Simulation summary

Compound, Symmetry, Method, ΔE_f [eV atom⁻¹]
RbNaLi₂S₂, #99, DFT (r2SCAN), -1.4